Computed values

Calculations on the etch step SF6(g) → F (on 1 W) + SF5 (on 1 O) (SF6 breaking its S-F bond) on adsorbate-free m-WO3(001) (1.08 nm² cell) with rev-vdW-DF2//r2SCAN+rVV10 (remark: not checked against measurements) yield an E_ads of the reactant prior to reaction (more negative = stronger binding) of -0.30 eV, an energy of reaction, separated reactants to product of -0.15 eV and a ΔE_rxn for the same dissociation from isolated reactants to the lowest-energy product located (not necessarily the bonding shown in the equation) of -0.27 eV.
With harmonic transition-state theory on RPBE//rev-vdW-DF2, we obtain for the reaction Rh(acac)(cod)* → Rh(cod)* + acac* on Rh(111) precovered with 4.5 C2H5 per nm² (1.57 nm² cell, acac: acetylacetonate, cod: 1,5-cyclooctadiene) (remark: the barrier may be too high, as the path starts above the reactants' lowest state; may be too fast, as any rise to the separated fragments isn't counted) a log10 of the reactive uptake coefficient at 300 °C, excluding site blocking by the layer of -55.8.
Calculations on an intermediate of the gas-phase ligand exchange Ir(hfac)(CO)2 + AlCl3 → IrCl(CO)2 + Al(hfac)Cl2 (singlet, with both the old and the new bonds; hfac: hexafluoroacetylacetonate) with ωB97M-V//ωB97X-D3(BJ) (remark: not checked against measurements) yield a ΔH_298 with respect to the isolated reactants of -98.0 kJ/mol.
With LC-ωPBE-D3(BJ)/SMD//B3LYP-D4, we obtain for V–O bond cleavage in VO(OH)2-OVO(OH)2 (a cluster model of V2O5) by OH⁻ in aqueous solution (3 further explicit waters, etchant at 1 mol/L, hydrolysis) (remark: this method missed its lab check; includes the metal's uptake of water; the metal may hold too few waters; forms with a further bridge, which can be much lower, were left out) a ΔG of the product complex vs. separated reactants (25 °C) of -37.1 kJ/mol.
With r2SCAN ΔSCF on r2SCAN+rVV10 geometries, we obtain for a surface In atom (bonded to 5 O, and to N of the adsorbate; 1.2 Å below the adsorbate-free surface's top heavy atom) beside intact adsorbed SiMe3(NMe2) on clean bixbyite In2O3(111) surface (coverage 0.56 per nm²) (remark: its lab check passed, but had no case like this; its calibration, in a metal, may not carry over) an In 3d5/2 binding energy (referenced to the vacuum level of the adsorbate-free surface, calibrated to one measured line) of 449.51 eV.
Calculations on an MFM capacitor at 0 V (ferroelectric: Pca21 Hf0.5Zr0.5O2 (111), both electrodes: Ir (111)) (6 cation planes thick, ordered alloy, fcc Ir strained to fit the film, abrupt single-domain model, polarization counted from cubic fluorite, with 1/2 O added for each outermost cation at its top interface, polarized toward the top interface, at the interface that the polarization points toward) with r2SCAN+rVV10 (remark: not checked against measurements) yield an interfacial O–Ir contact density (O in the film, Ir in the electrode) of 15.5 per nm², a length of the shortest contact between oxygen in the film and iridium in the electrode of 1.96 Å, a mean contact distance between the film's oxygen and the electrode's iridium atoms of 2.16 Å, an interfacial Hf–Ir contact density (Hf in the film, Ir in the electrode) of 13.3 per nm², a length of the shortest contact between hafnium in the film and iridium in the electrode of 2.95 Å and a mean contact distance between the film's hafnium and the electrode's iridium atoms of 3.50 Å.
With r2SCAN+rVV10, we obtain for a vacuum-separated HfO2 (100) slab containing 6 cation planes and constructed from the non-centrosymmetric orthorhombic structure (space group Pca2_1) (polar axis c, 1×2 cell, bare, doped with 2 Y for Hf and 1 O vacancy per 51 Å² cell, dopants in the middle layers) (remark: not checked against measurements; the doped film is only metastable) an average bond-vector distortion on doping, cation layer 1 from the surface, two-face average of 0.18 Å, an average bond-vector distortion on doping, cation layer 2 from the surface, two-face average of 0.21 Å and an average bond-vector distortion on doping, cation layer 3 from the surface, two-face average of 0.23 Å.
Calculations on the removal of one surface atom as CH4(g) on 4H-SiC(000-1), with one H on each top C atom, after adsorbing 12.2 H per nm² (0.98 nm² cell) with rev-vdW-DF2//r2SCAN+rVV10 (remark: not checked against measurements; a rebuilt layer, which a real surface needn't reach; an upper bound; on the hexagonally stacked one of this polytype's two terraces) yield an E_removal (easiest site found, any ligands from the surface) of 3.39 eV.